Computed values

| Formula | Space group | Case | Method | Remark | Result |
|---|---|---|---|---|---|
| one extra Al atom in a BPSG network with three B and two P to every 14 Si | - | charge 0, mean over cells | PBEsol on r2SCAN geometries | not checked against measurements; the glass is a bond-switching model; charge or spin leaves the guest in some cells; a saddle is unconfirmed; a lower path may be missing | barrier to migrate 10 Å from its lowest site 4.59 eV |
| bilayer of α-In2Se3-type In2S3 (fourfold side down) on α-In2Se3-type In2S3 (fourfold side up) sliding from AcBbA BaAcB to AcBbA CbBaC stacking | - | sites lettered from the bottom, anions in capitals | r2SCAN+rVV10 | not checked against measurements | magnitude of the electrostatic potential step across a lone α-In2Se3-type In2S3 layer on this lattice 1.64 V |
| isolated slab of 8 cation layers cleaved from bulk α-Al2O3 (corundum, R-3c) along the (01-12) plane | - | indexed on a 4.8 × 4.8 × 13.0 Å cell, with 2 H2O taken up on each face per 24 Å² cell | r2SCAN+rVV10 | not checked against measurements | mean bond length in cation layer 1 (counted from the surface, mean of both faces) 1.901 Å; mean bond length in cation layer 2 (counted from the surface, mean of both faces) 1.901 Å; mean bond length in cation layer 3 (counted from the surface, mean of both faces) 1.898 Å; mean bond length in cation layer 4 (counted from the surface, mean of both faces) 1.899 Å |
| zinc-blende SiGe | F-43m | vacancy of Si, an ordered alloy, net spin 1 μB at charge +1 and 0 μB at charge 0 | DFT-r2SCAN | the spin is unsure; such barriers missed their lab check, and real ones can be far lower | classical capture barrier from the configuration-coordinate curves (hole capture at charge 0) 0.03 eV |
| amorphous indium-zinc oxide (1:3 In:Zn) | - | In atom (bonded to 6 O; 2.21 Å from the defect) at an O vacancy (charge +2; the missing O was bonded to 4 In; nearest metals In at 2.2 Å, In at 2.5 Å, In at 2.6 Å, In at 2.6 Å and Zn at 2.9 Å) | DFT-r2SCAN | such values missed their lab check, which had only other elements; a learned potential made the glass | quadrupole coupling C_Q of ¹¹⁵In 319 MHz; field-gradient asymmetry η 0.33 |
| magnesium- and silicon-codoped wurtzite AlN, with 16.7% and 16.7% of cation sites occupied, respectively | - | (0001) film at -3% biaxial strain, one quasi-random Al32Mg8Si8N48 cell | DFT-PBEsol | not checked against measurements | lattice constant a 3.032 Å; lattice constant c 5.084 Å |
| In2O3 in the amorphous state | - | O atom (bonded to 3 In at 2.02 to 2.16 Å), defect-free, quenched sample 1 | r2SCAN with semicore states | such values missed their lab check; a learned potential made the glass | quadrupole coupling C_Q of ¹⁷O 4.57 MHz |
| FSO3H → OSFO2 + H (gas phase) | - | parent molecule: fluorosulfonic acid | B2GP-PLYP-D3(BJ)//ωB97X-D3(BJ) | not checked against measurements | bond dissociation energy at 0 K 4.63 eV |
| an isolated pair of neutral Kr and Ta atoms | - | lowest electronic state found, spin-unrestricted | scalar-relativistic r2SCAN | - | expectation value of S² (0.35 Å apart) 0.76; expectation value of S² (0.4 Å apart) 0.76; expectation value of S² (0.45 Å apart) 3.75; expectation value of S² (0.5 Å apart) 0.80; expectation value of S² (0.6 Å apart) 0.77; expectation value of S² (0.7 Å apart) 0.76 |
| NiSi | Pnma | MnP-type structure, axes b < a < c, in tension along [011], other stresses relaxed | DFT-r2SCAN | the structure may change to another form before the highest stress | stiffness of the softest long-wavelength acoustic wave (at 18.8% tensile strain) 19.9 GPa |
| the reaction Ru(EtCp)(dmpd)* → Ru(EtCp)* + dmpd* on Ru(0001) precovered with 1.3 dmpd per nm² | - | 1.59 nm² cell, dmpd: 2,4-dimethylpentadienyl | harmonic transition-state theory on RPBE//rev-vdW-DF2 | only an estimate, as no saddle converged; may be too fast, as any rise to the separated fragments isn't counted; the reactant is unbound in this method, so this means little | log10 of the forward rate constant in s⁻¹ (200 °C) -9.4; log10 of the forward rate constant in s⁻¹ (300 °C) -5.8; log10 of the forward rate constant in s⁻¹ (400 °C) -3.2 |
| ZrO2 in the amorphous state | - | reaction Zr-O + H2O → Zr-OH + H-O of one molecule with one Zr-O bond, at one 1.96 Å bond picked for a low product, with the attacked Zr bonded to 6 O, and the leaving O to 2 Zr at an angle of 146° to the bond | PBE0-D3(BJ) on r2SCAN+rVV10 geometries | a learned potential made the glass | calculated gap of the cell at Γ (before the molecule comes) 6.01 eV; calculated gap of the cell at Γ (with the molecule beside it, before it reacts) 5.96 eV |
| amorphous WO3 with 4.1 OH/nm² (model of the native oxide on W) | - | reaction O-[C3H9Si]* + MoO2Cl2 → O-MoOCl2(O[C3H9Si])* at a full inhibitor layer of (dimethylamino)trimethylsilane (bound by SiMe3(NMe2) + H* → SiC3H9* + C2H7N; 2.7 per nm²), 1.46 nm² cell | r2SCAN+rVV10 | not checked against measurements; one patch of a glass that a learned potential made | transition-state energy (relative to the separated reactants) 1.44 eV; activation barrier (from the adsorbed state) 1.87 eV; reaction energy (from the separated reactants to the adsorbed products) -0.13 eV |
| reaction Ta((CH3)3CN)(N(CH3)2)3(g) + 2 SiH4(g) → TaSi2(s) + CH3C(CH2)CH3(g) + 2 CH3NCH2(g) + 2 HCN(g) + 15/2 H2(g) | - | - | optB88-vdW//rev-vdW-DF2 | this method missed its lab check, putting depositions too far uphill | electronic reaction energy 6.81 eV; reaction free energy with each gas at 1 bar (200 °C) -0.49 eV; reaction free energy with each gas at 1 bar (300 °C) -1.76 eV; reaction free energy with each gas at 1 bar (400 °C) -3.05 eV |
| Si–Ge bond cleavage in SiF3-GeH3 (a cluster model of SiGe) by HF in aqueous solution | - | 3 further explicit waters, etchant at 1 mol/L, associative path | ωB97M-V/SMD//B3LYP-D4 | this method missed its lab check; a lower path may exist; ωB97M-V's barriers for Ge and SiGe are far above those from measured etch rates | Gibbs energy barrier at 25 °C (largest rise from the reactants or any minimum reached first) 87.7 kJ/mol; log10 of the Eyring rate per bond in s⁻¹ (25 °C, 1 mol/L of etchant) -2.6; log10 of the second-order Eyring rate constant per bond in L mol⁻¹ s⁻¹ (25 °C, dilute limit) -2.6 |
| gas-phase dissociative ionization e⁻ + Hdmpd → dmpd + H⁺ + 2 e⁻ | - | parent molecule: 2,4-dimethyl-1,3-pentadiene, dmpd: 2,4-dimethylpentadienyl radical | B2GP-PLYP-D3(BJ)//ωB97X-D3(BJ) | this method's mean absolute error is over its lab check's limit; spin-contaminated | thermochemical threshold energy at 0 K 17.14 eV |
| wurtzite ZnO | P63mc | F on O's site next to a vacancy of Zn, charge 0, spin 1/2, about C1 symmetry, nucleus: Zn with 4 O at 1.94 to 2.00 Å, 2.0 Å from the atom with the most spin, the lower in isotropic coupling's size of 2 such | r2SCAN on HSE06 geometries | - | quadrupole coupling eQVzz/h of ⁶⁷Zn 13.6 MHz; net spin on the atom (in its Voronoi cell) 0.010 electrons |
| Co6 adsorbed on CH3-terminated α-cristobalite SiO2(101) (4.9 Si-CH3/nm²) | - | lowest form found, unreacted with the surface | r2SCAN+rVV10 | this method missed its lab check; rests on an intact structure that is metastable against reacting with the surface; the reference is hcp Co, though this method puts fcc lower | energy per atom relative to the bulk metal 2.35 eV |
| ionizing electron–GeCl2(CO) collision producing GeCl2 + CO⁺ + 2e in the gas phase | - | - | CCSD(T)//ωB97X-D3(BJ) | not checked against measurements | thermochemical threshold energy at 0 K 14.09 eV |
| the gas-phase dissociative electron attachment e⁻ + WF6(PMe3) → WF5(PMe3) + F⁻ | - | - | r2SCAN-D4//ωB97X-D3(BJ) | not checked against measurements | thermochemical threshold energy at 0 K 1.07 eV |
| Si-doped m-Hf0.5Zr0.5O2 (P21/c), 6.25 cat% Si | - | clamped to the polar phase's (111) plane at +2% biaxial strain, in its own lowest orientation, one quasi-random Hf15Zr15Si2O64 cell | r2SCAN+rVV10 | - | effective coordination number of O 3.1; mean bond length of O 2.084 Å |
| surface dissociation step Al(C2H5)F* + * → Al(C2H5)* + F* on Al/Rh-terminated RhAl(110) | - | - | rev-vdW-DF2 | this method missed its lab check | activation barrier from the adsorbed reactant 0.78 eV |
| [Au(C2O4)(H2O)]⁻ anion in water | - | linear, singlet, ligand bound by 1 carboxyl O; ligand, in any protonation state: oxalate | ωB97M-V/SMD//B3LYP-D4 with no outer waters | - | Wiberg bond order from Au to the ligand's carboxyl O 0.40; Wiberg bond order from Au to water 0.28 |
| gas-phase reaction CHCCHCHCCH → CHCCHCHCC + H | - | - | a collision-limit estimate on ωB97M(2)//PBE0-D3(BJ) with Lindemann falloff | not checked against measurements | log10 of an upper bound on the rate constant in s⁻¹ (300 °C, in 100 Pa of N2) -32.1 |
| gas-phase reaction SnCl3(OtBu) → SnCl3(OH) + Me2C=CH2 | - | - | r2SCAN-D4//PBE0-D3(BJ) | not checked against measurements | reaction enthalpy at 298 K 69.1 kJ/mol |
| m-HfO2 (010) slab in vacuum (P21/c, 6 cation layers) | - | with 1 H2O taken up on each face per 26 Å² cell | r2SCAN+rVV10 | not checked against measurements; sensitive to the arrangement of H; the k-mesh can miss a band edge | ionisation energy (face with the higher vacuum level) 7.13 eV; ionisation energy (face with the lower vacuum level) 6.84 eV; electron affinity (face with the higher vacuum level) 2.39 eV; electron affinity (face with the lower vacuum level) 2.09 eV; calculated band gap (counting any surface states) 4.74 eV |
| the gas-phase addition MoO2Br2 + NH3 → MoO(NH2)(OH)Br2 | - | - | ωB97X-D3(BJ) | - | H-N distance (broken bond, in the product) 4.14 Å; H-N Mayer bond order (broken bond, in the product) 0.00; Mo-N distance (new bond in the product) 1.91 Å; Mo-N Mayer bond order (new bond in the product) 1.29; H-O distance (new bond in the product) 0.97 Å; H-O Mayer bond order (new bond in the product) 0.94 |
| vacancy-compensated Ga-doped Pca2₁ ZrO2, Ga on 12.5% of cation sites and vacancies on 3.12% of O sites | - | stress-free, one quasi-random Zr28Ga4O62 cell, uniform polarization reversal with oxygen crossing the cation planes, through Pbcm | DFT (LDA) | the same calculation in r2SCAN+rVV10 missed its lab check; the polar phase is strongly distorted; includes an atom's hop to another site; real films switch at far lower fields | intrinsic coercive field from the path's steepest slope (forward) 15.9 MV/cm; intrinsic coercive field from the path's steepest slope (backward) 13.0 MV/cm |
| the aqueous cleavage of the Si-N bond of SiF3-NHSiH3 (a cluster model of silicon nitride) by water (helped by NH3) | - | 3 further explicit waters, etchant at 1 mol/L, associative path | PBE0-D3(BJ)/SMD//B3LYP-D4 | this method missed its lab check; no saddle was found, so a constrained structure stands in for it | Gibbs energy of the first transition state relative to the separated reactants (Si-O forms, 25 °C) 28.3 kJ/mol |
| wurtzite AlN | P63mc | P on Al's site, charge -2, P relaxed off the site, no free-carrier scattering, 1e20 defects/cm³ | r2SCAN + T-matrix and Boltzmann transport | this method missed its lab check on dopants that give free carriers; the defect's scattering is probably a little low | mean phonon-defect scattering rate from the force-constant change alone (2 THz) 7.0 ns⁻¹; mean phonon-defect scattering rate from the force-constant change alone (3 THz) 220 ns⁻¹; mean phonon-defect scattering rate from the force-constant change alone (4 THz) 96 ns⁻¹; mean phonon-defect scattering rate from the force-constant change alone (6 THz) 160 ns⁻¹; mean phonon-defect scattering rate from the force-constant change alone (8 THz) 190 ns⁻¹; mean phonon-defect scattering rate from the force-constant change alone (12 THz) 170 ns⁻¹ |
| amorphous In-Ga-Zn oxide (In:Ga:Zn = 1:3:2) | - | O atom (bonded to 1 In and 2 Ga; 3.92 Å from the defect) at interstitial H (charge +1; as a hydroxyl; nearest metals Zn at 2.2 Å, Zn at 2.4 Å, Ga at 2.4 Å, Zn at 2.5 Å and Zn at 2.5 Å) | DFT-r2SCAN | such values missed their lab check; a learned potential made the glass | quadrupole coupling C_Q of ¹⁷O 5.23 MHz; field-gradient asymmetry η 0.52 |
| Ruddlesden-Popper form of Ba3Ti2O7 | - | stress-free, space group Fmm2, the ideal Ruddlesden-Popper cell's axes a ≤ b, single domain at 0 K and fixed strain | DFT (LDA) | the same calculation in r2SCAN+rVV10 missed its lab check; functionals disagree over twofold along one direction; functionals disagree on how polar it is; the cell is polar, so this may be a frozen ferroelectric's response | lowest principal static permittivity 27.4; middle principal static permittivity 196; highest principal static permittivity 311 |